We ran ωB97X-D3(BJ) on the transition state of the gas-phase protolysis InCp + CH3OH → In(CH3O) + CpH (singlet path) and found that its In-C distance (breaking bond) is 2.84 Å, its In-C Mayer bond order (breaking bond) is 0.51, its H-O distance (breaking bond) is 1.33 Å, its H-O Mayer bond order (breaking bond) is 0.32, its In-O distance (forming bond) is 2.16 Å and its In-O Mayer bond order (forming bond) is 0.50.